First-principles data

amorphous SiO2/largely crystalline HfO2 with an oxide layer of 50% Nb and 50% Ti; DFT-r2SCAN (remark: a learned potential made the glass); threshold shift -0.101 V; added thickness 2.901 Å; energy per cation from its crystalline oxide 0.075 eV